| formula | symmetry | case | experiment | theory | remark | result |
|---|---|---|---|---|---|---|
| monoclinic InSb3Te6 | Cm, No. 8 | - | - | PBE+D3(BJ) | - | E_f -0.2 eV atom⁻¹ |
| tetragonal Mn-Co-Ni compound MnCoNi6 | P4/mmm, No. 123 | neutral antisite Ni on the Mn sublattice (NiMn), 32-atom cell, μi = μi(pure element) | - | DFT (PBE) | - | energy of formation 0.5 eV |
| orthorhombic ordered Ta0.5Nb0.5 (010) | Cmmm, No. 65 | 7.0-Å-thick slab | - | DFT (PBE) | - | average DOS within approximately ±0.2 eV of the Fermi level 1.304 states/eV per atom |
| cubic ordered GaSb0.75P0.25 | P-43m, No. 215 | neutral vacant Ga site (VGa), 32-atom cell, μi = μi(pure element) | - | DFT (PBE) | - | energy of formation 2.1 eV |
| InGa3Al2N6 | Cm | neutral Al vacancy (site 1 of 2), 36-atom cell | - | PBE+D3 | - | net μ_spin per cell 3 μB; maximum site-projected spin moment 0.642 μB |
| In2SeS | R3m | - | - | DFT-LDA | - | directional harmonic mean hole mass ⟨1/mh*⟩⁻¹ 0.149 m₀ |
| orthorhombic niobium molybdenum sulfide NbMo3S8 | Pmm2, No. 25 | neutral vacant S site (VS) (site 2 of 4), supercell of 24 atoms | - | GFN1-xTB (tight binding) | doubtful: it relaxed to a cell whose proportions differ from the given one's by over 8% | average DOS within approximately ±0.4 eV of the Fermi level 0.414 states/eV per atom |
| ZnTe | F-43m | (110) surface, 10.7 Å film | ZnTe (cubic, F-43m): electron affinity = 3.53 eV (298 K) | r²SCAN+D3(BJ) | - | electron affinity 3.2 eV |
| tetragonal ordered Sc0.5Al0.5N | P-4m2, No. 115 | - | - | MS2 | - | highest Gamma-point phonon wavenumber of the calculated cell 664.4 1/cm; mixing energy relative to AlN and ScN in the F-43m structure 125.7 meV/atom |
| Ta | Im-3m | (110) surface, 7.0 Å film | - | r2SCAN meta-GGA | - | average nearest-neighbor distance 2.798 Å; slab thickness between the outermost nuclei 4.513 Å; smallest interatomic separation 2.798 Å |
| Al3P2As | - | slab cut parallel to the (100) plane, roughly 8 Å in thickness, a {110} face of the cubic parent, outermost arsenic substituted with nitrogen | - | DFT (PBEsol) | - | calculated electronic band gap 1.3 eV |
| cubic diruthenium phosphide (Ru2P) | Fm-3m, No. 225 | substitutional Ni on the Ru site (NiRu), 1-in-16 replacement | - | LAK | - | average DOS within approximately ±0.4 eV of the Fermi level 1.005 states/eV per atom |
| lacunar spinel GaNb4Se8 | - | neutral vacant Nb site (VNb), supercell of 26 atoms | - | DFT (PBE) | - | average DOS within approximately ±0.4 eV of the Fermi level 0.518 states/eV per atom |
| Fe-Co compound FeCo2 | - | slab cut parallel to the (0001) plane, roughly 12 Å in thickness, corresponding to a {111} face of the cubic parent | - | RPBE | - | magnetic moment per atom 2.0 μB per atom |
| 2H-moly disulfide | P63/mmc, No. 194 | substitutional Bi on the S site (BiS), 1-in-16 replacement | - | PBE+D3(BJ) | - | lattice constant a 3.157 Å; c-axis lattice parameter 12.44 Å; avg. dopant–NN distance (3 neighbors) 2.869 Å; relative change in volume per atom 3.687 % |
| triclinic ordered Sn0.25Si0.5Ge0.25O2 | P-1, No. 2 | - | - | MACE-MPA-0 (machine-learned potential) | - | polycrystalline transverse sound velocity 5.158 km s⁻¹; Debye temperature derived from elastic moduli 804.3 K |
| Ga3AlAs2PSb | Pm | - | - | DFT (PBEsol) | - | mass density 4.781 g cm⁻³; average nearest-neighbor distance 2.435 Å; lattice constant a 5.706 Å; length of lattice vector b 4.048 Å; c-axis lattice parameter 8.102 Å; lattice angle β of the conventional cell 90.07 degrees |
| face-centered tetragonal indium metal | - | substitutional Ga (GaIn), 12.5% Ga-doped | - | r2SCAN meta-GGA | doubtful: the k-mesh, or the interpolation on it, may be too coarse | average DOS within approximately ±0.4 eV of the Fermi level 0.472 states/eV per atom |
| trigonal ordered AlAs0.5P0.5 | P3m1, No. 156 | substitutional Zn on the Al site (ZnAl) (site 5 of 6), 1-in-18 replacement | - | PBE+D3(BJ) | doubtful: it includes the strain energy of another functional's geometry | ΔE_sub 1.2 eV |
| tetragonal ordered PbTe0.5Se0.5 | P4/mmm, No. 123 | - | - | DFT-LDA | - | bulk modulus K 54 GPa |
| NbMo | Pm-3m | (110) surface, 13.7 Å film | - | DFT (PBE) | - | average DOS within approximately ±0.2 eV of the Fermi level 0.827 states/eV per atom |
| C16 Zr2Ni | - | - | - | DFT-LDA | - | average DOS within approximately ±0.4 eV of the Fermi level 1.170 states/eV per atom |
| orthorhombic ordered Si0.5Ge0.5 (010) | Imm2, No. 44 | H-terminated 12.9 Å slab | - | DFT (PBEsol) | - | film thickness t between the outermost non-hydrogen atom centers 10.46 Å; minimum pair distance r_min (H atoms omitted) 2.339 Å |
| double perovskite Ba2ScNbO6 | Fm-3m | La substituting for Sc, 1 in 4 | - | HSE06 hybrid DFT | - | calculated widest band gap in the vicinity of the Fermi level 4.148 eV; calculated HOMO-LUMO gap 4.148 eV |
| triclinic ordered AgCd0.5Hg0.5AsS3 | P1, No. 1 | - | - | r2SCAN meta-GGA | - | E_f -0.3 eV atom⁻¹ |
| monoclinic tantalum vanadium hydride TaVH (010) | Cm, No. 8 | 8.1-Å-thick slab | - | DFT (PBE) | - | average DOS within approximately ±0.2 eV of the Fermi level 0.852 states/eV per atom |
| tetragonal Mn-Co-Pd-Pt compound MnCoPd3Pt3 | P-4m2, No. 115 | substitutional Cu on the Pd site (CuPd) (next to 4 Co, 4 Pd and 4 Pt), 16.7% Cu-doped | - | r2SCAN meta-GGA | - | average DOS within approximately ±0.4 eV of the Fermi level 0.678 states/eV per atom; spin polarization near the Fermi level -16.38 %; net μ_spin per cell 15.85 μB; maximum site-projected spin moment 4.036 μB |
| MgCd2SeTe2 | Cm | (010) surface, 4.5 Å film | - | DFT (PBEsol) | - | surface energy 0.3 J m-2 |
| β-YPS (110) | C2/m, No. 12 | 5.4-Å-thick slab | - | DFT-LDA | - | electron affinity 2.6 eV |
| orthorhombic tantalum niobium carbide Ta2NbC3 (010) | Immm, No. 71 | 9.0-Å-thick slab | - | DFT-LDA | doubtful: it includes the strain energy of another functional's geometry | surface energy 2.0 J m-2 |
| monoclinic ordered BaZn0.5Cd0.5OSe | Pm, No. 6 | - | - | DFT (PBE) | doubtful: the cell and its end members may not have kept one structure | mixing energy relative to BaZnOSe and BaCdOSe in the Pm structure 9.782 meV/atom |
| WMo | P21/m | (001) surface, 5.1 Å film | - | r2SCAN meta-GGA | doubtful: it includes the strain energy of another functional's geometry | surface energy 3.5 J m-2 |